DFT results

formula  case  method  density [g/cm³]  lab value
bcc Cs  under uniaxial strain of -0.8% in the [001] direction  r2SCAN  1.802  unstrained Cs (bcc, Im-3m): density = 1.873 g/cm³ (293 K)